Crystal & Symmetry & System & Functional & Remark & Result & observed \\
\hline
gas-phase dissociation SnMeF3⁺ → SnMeF2 + F⁺ & - & - & ωB97M-V//ωB97X-D3(BJ) & not checked against measurements & energy change on dissociation at 0 K 10.76 eV & - \\
a-InGaZnO$_{4}$ & - & O atom (bonded to 2 Ga and 1 Zn; 3.84 Å from the defect) at an O vacancy holding two H (charge +2; as one H on metal and a hydroxyl; the missing O was bonded to 2 Ga and 1 Zn; nearest metals Ga at 1.8 Å, Ga at 1.9 Å, Zn at 2.5 Å, Zn at 3.9 Å and Ga at 3.9 Å) & HSE06 on r2SCAN geometries & such values missed their lab check; a learned potential made the glass & C_Q(¹⁷O) 4.77 MHz & - \\
bare W(110) & - & Si atom (bonded to 3 C and Cl) of intact adsorbed SiMe3Cl, coverage 0.88 per nm² & r2SCAN on r2SCAN+rVV10 geometries & at best metastable, as a reacted form is lower & Bader charge on Si in the ground state 2.78 e & - \\
metathesis reaction TiCl$_{4}$ + Al(C$_{2}$H$_{5}$)$_{3}$ → Ti(C$_{2}$H$_{5}$)Cl$_{3}$ + Al(C$_{2}$H$_{5}$)$_{2}$Cl in the gas phase & - & - & ωB97X-D3(BJ) & - & reaction entropy ΔS$_{r}$ (298 K, 1 bar) 23.4 J/(mol K); vibrational zero-point term in Δ$_{r}$H 0.0 kJ mol⁻¹ & - \\
Al$_{3}$Ir intermetallic & P6$_{3}$/mmc, hexagonal & - & RPBE & the lattice has imaginary phonons at 295 K in one or more functionals & lattice parameter a 4.3211 Å; unit-cell edge length c 7.8356 Å & c = 7.756 Å (Na3As type) \\
IrAl & Pm-3m & free-standing 3.03 nm thick (111) film, 35 atomic layers, both faces Al-terminated, 300 K, current along [10-1] & RPBE on rescaled r2SCAN geometries & not checked against measurements & ballistic conductance per unit width at E − E$_{F}$ = -0.2 eV 14.1 G₀/nm; ballistic conductance per unit width at E − E$_{F}$ = -0.1 eV 12.2 G₀/nm; ballistic conductance per unit width at E − E$_{F}$ = +0.1 eV 11.7 G₀/nm; ballistic conductance per unit width at E − E$_{F}$ = +0.2 eV 12.4 G₀/nm & - \\
gas-phase ZnH(CF$_{3}$) fragmenting into Zn(CF$_{3}$) and atomic hydrogen & - & - & CCSD(T)//ωB97X-D3(BJ) & not checked against measurements & BDE(0 K) 3.40 eV & - \\
the reaction MoF6* + B* → MoF5* + BF* on Mo(111) & - & - & optB88-vdW//rev-vdW-DF2 & this method puts whole depositions too far uphill & ΔE$_{rxn}$ (species adsorbed separately) -2.06 eV & - \\
gaseous CH2ClCH2Cl⁺ & - & doublet, cation of: 1,2-dichloroethane & ωB97X-D3(BJ) & - & Hirshfeld charge per Cl atom 0.29 e; net Hirshfeld charge on each CH$_{2}$ fragment 0.21 e; Hirshfeld spin density on each chlorine atom 0.49; Hirshfeld spin population ρ$_{s}$ of each CH$_{2}$ group 0.01 & - \\
homogeneous gas reaction TaCl$_{5}$ + CH$_{3}$ → TaCl$_{4}$ + CH$_{3}$Cl (abstraction route) & - & - & PW6B95-D3(BJ)//ωB97X-D3(BJ) & the same calculation in ωB97M-V missed its lab check on activation energies; strong spin-orbit coupling is left out & H(TS) − H(separated reactants) at 298 K on the doublet (S = 1/2) surface 26.6 kJ mol⁻¹ & - \\
fluorinated α-Al2O3(0001), with 15.3 bridging F per nm² & - & band of the skeletal bend at Al bonded to three F and three O (mixed with the symmetric Al-F stretch of F bonded to two Al; motion of the slab's own bonds; one mode per cell), 1.4 nm² cell & GGA-PBEsol & not checked against measurements; less sure, as it couples to atoms that were held; rough, from few k-points & sum of the two in-plane components of the infrared intensity per cell 0.0 km/mol & - \\
substrate-free HfO$_{2}$ film with a thickness of 8 cation layers, cut parallel to the (110) plane of the polar Pca21 crystal & - & polar axis c, with 4 H2O taken up on each face per 36 Å² cell & r2SCAN+rVV10 & not checked against measurements & tensile surface stress along the 5.04 Å in-plane lattice vector (compression negative) -0.78 N/m; tension-positive surface stress at right angles to the cell's 5.04 Å side -0.49 N/m; magnitude of the shear component of the surface stress along the 5.04 Å axis 0.00 N/m & - \\
amorphous multicomponent oxide with In, Ga and Zn cations in a mole ratio of 2:2:1 & - & O atom (bonded to 3 Ga at 1.87 to 1.98 Å), defect-free, quenched sample 2 & r2SCAN with semicore states & such values missed their lab check; a learned potential made the glass & C_Q(¹⁷O) 6.21 MHz & - \\
TiSi2 & Fddd & randomly placed Ge atoms on Si sites, 6.2 per 100 lattice sites, or 9% of the Si sites & r2SCAN on PBEsol geometries & - & approximate Ti share of the projected DOS at the Fermi level 81 %; approximate Si share of the projected DOS at the Fermi level 16 %; approximate Ge share of the projected DOS at the Fermi level 3 % & - \\
Al & Fm-3m, cubic & S occupying an off-center position inside the Al vacancy, 108-site supercell & r²SCAN & - & net Bader charge of sulfur -1.78 e; shortest sulfur-aluminum distance 2.38 Å; displacement of S from the ideal lattice site 0.68 Å; CN(S) 3; relaxation volume ΔV$_{rel}$ 5.8 Å^3; lowest eigenvalue of the elastic dipole tensor 1.6 eV & - \\
surface reaction BO(ads) → B(ads) + O(ads) on Ir(111) & - & - & rev-vdW-DF2 & - & B-O bond length in the transition state (breaking bond) 2.10 Å; rigid-slab imaginary frequency at the first-order saddle point, given as a positive number 314 cm⁻¹; net Bader charge on the adsorbate in the activated complex -0.23 e; E$_{ZPE}$(TS) − E$_{ZPE}$(IS) -0.02 eV & - \\
H$_{2}$S on the AlN(0001) surface with three F atoms per four top-layer Al & - & coverage 1.00 per nm², intact & r2SCAN+rVV10 & the slab has an unscreened polarization field; a bond of the surface opens & q$_{ads}$ (Bader, net) 0.07 e; shift in the local vacuum level above the surface upon adsorption 0.43 eV & - \\
methylated amorphous SiO$_{2}$ with 2.8 × 10¹⁴ Si-CH$_{3}$/cm² and 1.4 × 10¹⁴ OH/cm² (SiOCH model) & - & bis(ethylcyclopentadienyl)ruthenium adsorbed on a full inhibitor layer of (dimethylamino)trimethylsilane (bound by SiMe3(NMe2) + H* → SiC3H9* + C2H7N; 0.7 per nm²), 1.45 nm² cell, gas at 10 Pa & transition-state theory on HSE06-D3(BJ)//r2SCAN+rVV10 & not checked against measurements; one patch of a glass that a learned potential made; the slab may have a lower form; with estimated vibrations & log10(θ) at adsorption-desorption equilibrium for the intact molecule, 250 °C, reactions ignored -7.3 & - \\
bare (0001) face of ruthenium & - & tetrakis(tert-butoxo)hafnium adsorbed on a full inhibitor layer of butanal (bound by butanal → C4H7O* + ½ H2; 3.8 per nm²), less one molecule per cell,, 1.57 nm² cell, gas at 10 Pa & transition-state theory on optB88-vdW//r2SCAN+rVV10 & not checked against measurements; the inhibitors move aside, over an unknown barrier; with estimated vibrations & log10(θ) at adsorption-desorption equilibrium for the intact molecule, 250 °C, reactions ignored -2.8 & - \\
one H2 molecule on free-standing pristine monolayer 1T-PtSe2 & - & in its physisorption well & r2SCAN+rVV10 & - & net magnetic moment 0.00 μ_B & - \\
amorphous In-Mg oxide (In:Mg = 5:1) & - & - & r²SCAN & a learned potential made the glass; not checked against measurements & percentage of Mg atoms with coordination number 4 13 %; percentage of Mg atoms with coordination number 5 67 %; percentage of Mg atoms with coordination number 6 20 % & - \\
bare W(110) vs. amorphous Si$_{3}$N$_{4}$ (4.3 nm⁻² NH$_{2}$, 4.3 nm⁻² NH) & - & initial uptake of methoxo(methyl)bis(methylcyclopentadienyl)hafnium after the inhibitor butanal (100 Pa; a full layer wherever it stays), precursor at 10 Pa & transition-state theory on r2SCAN+rVV10 (no better than guessing on published processes) & this method missed its lab check on sticking probabilities; first steps on ideal surfaces, not a film's selectivity; one patch of a glass that a learned potential made; the slab has a lower form; this approach missed its lab check on selectivity; uptake on W(110) may be too high & log10 of the ratio of the uptake rate on W(110) to that on Si$_{3}$N$_{4}$ at 150 °C -11.9; log10 of the ratio of the uptake rate on W(110) to that on Si$_{3}$N$_{4}$ at 250 °C -9.5; log10 of the ratio of the uptake rate on W(110) to that on Si$_{3}$N$_{4}$ at 350 °C -7.8 & - \\
polar orthorhombic (Pca21) Hf0.5Zr0.5O2 with La on 3.12% of the cation sites, Ga on 3.12% of the cation sites and compensating vacancies on 1.56% of the O sites & - & stress-free, one quasi-random Hf15Zr15LaGaO63 cell & r²SCAN & not checked against measurements & mean electronic dielectric constant 4.85 & - \\
m-phase Hf$_{0.5}$Zr$_{0.5}$O$_{2}$ (P21/c) containing yttrium at 9.38% and phosphorus at 9.38% of all cations & - & stress-free, one quasi-random Hf13Zr13Y3P3O64 cell & DFT-LDA & not checked against measurements; a more distorted form of the stress-free monoclinic phase is lower & mean electronic dielectric constant 4.92 & - \\
PtSi & Pnma & Cl on Si's site & GGA-PBEsol & not checked against measurements; the crystal distorts easily, so it may depend on the cell & defect formation energy relative to the lowest-energy Cl site at the Pt-rich limit where a native defect becomes spontaneous 0.00 eV; defect formation energy relative to the lowest-energy Cl site at the Si-rich limit where a native defect becomes spontaneous 0.52 eV; E$_{f}$ − E$_{f}$,min for Cl sites at mid-range chemical potentials 0.00 eV & - \\
non-crystalline In-Zn oxide of metal composition In:Zn = 2:1 & - & In atom (neighbours O at 2.08, 2.13, 2.13, 2.18, 2.25 and 2.49 Å; nearest metal Zn at 3.09 Å; 5.25 Å from the defect) at an O vacancy (charge +1; the missing O was bonded to 1 In and 2 Zn; nearest metals Zn at 1.8 Å, In at 2.1 Å, Zn at 2.5 Å, In at 3.5 Å and In at 3.5 Å) & r²SCAN & a learned potential made the glass; this form is never the stable one in HSE06 & s-channel spin population in the atom's projector augmented-wave sphere 0.001 electrons; p-orbital spin population in the atom's PAW sphere 0.001 electrons; atomic d spin population ρ$_{d}$ within the PAW radius 0.000 electrons & - \\
surface reaction Rh(acac)3(ads) → Rh(acac)2(ads) + acac(ads) on Rh(111) at an initial O coverage of 5.1 nm⁻² & - & 1.57 nm² cell, acac: acetylacetonate & r2SCAN+rVV10//rev-vdW-DF2 & the same calculation in rev-vdW-DF2 missed its lab check on clean surfaces' barriers; the energy of spin polarization is rev-vdW-DF2's; any barrier to entering the layer is left out; DFT didn't follow the whole path; the slab's lower magnetic state isn't used & E$_{TS}$ − E(gas-phase reactant) -1.11 eV & - \\
ionizing electron–CHF$_{2}$CF$_{2}$CH$_{2}$F collision in the gas phase that yields the CH$_{2}$FCF$_{2}$ cation, a neutral CHF$_{2}$ fragment and 2 free electrons & - & parent molecule: 1,1,2,2,3-pentafluoropropane & B2GP-PLYP-D3(BJ)//ωB97X-D3(BJ) & this method's mean absolute error is over its lab check's limit & 0 K thermochemical threshold energy 12.16 eV & - \\
complex of W_Se and an adjacent in-plane V_Se in a free-standing 2H-phase WSe$_{2}$ monolayer & - & - & HSE & such values missed their lab check & (+2/+1) defect level above the top of the valence band -0.47 eV; (+2/+1) defect level below the bottom of the conduction band 2.54 eV; vacuum-referenced (+2/+1) charge transition level -5.94 eV; (+1/0) defect level above the top of the valence band 0.36 eV; donor ionization energy (+1/0) 1.71 eV; vacuum-referenced (+1/0) charge transition level -5.11 eV & - \\
a-HfO$_{2}$-coated a-In$_{3}$GaZn$_{2}$O$_{8}$ & - & O vacancy (charge 0; 1.6 Å into the amorphous In3GaZn2O8 from the interface; nearest its centre are Zn at 1.9 Å, In at 2.2 Å and In at 2.2 Å) in a stack & PBEsol on HSE06 geometries & atoms' shifts narrowly missed their lab check; one small model of the interface & initial-state contribution to the defect-induced Ga 2p binding-energy shift of an atom 3.1 Å from the defect's center 0.26 eV; initial-state contribution to the defect-induced O 1s binding-energy shift of an atom 3.3 Å from the defect's center 0.06 eV; defect-induced initial-state O 1s binding-energy shift averaged over 2 atoms 3.4 Å from the defect center 0.02 eV; initial-state contribution to the defect-induced Hf 4f binding-energy shift of an atom 3.7 Å from the defect's center 0.17 eV & - \\
reaction HI* + O* → OH* + I* on Al-terminated θ-CuAl2(001) & - & - & harmonic transition-state theory on optB88-vdW//rev-vdW-DF2 & the same calculation in rev-vdW-DF2 missed its lab check on barriers & log10 of the forward rate constant in site⁻¹ s⁻¹ at 200 °C and unit coverages 10.7; log10 of the forward rate constant in site⁻¹ s⁻¹ at 300 °C and unit coverages 10.9; log10 of the forward rate constant in site⁻¹ s⁻¹ at 400 °C and unit coverages 11.0 & - \\
gas-phase dissociation TaCl4(OSiH3)⁺ → TaCl4 + SiH3O⁺ (rearranged) & - & - & ωB97M-V//ωB97X-D3(BJ) & not checked against measurements & energy change on dissociation at 0 K 0.90 eV & - \\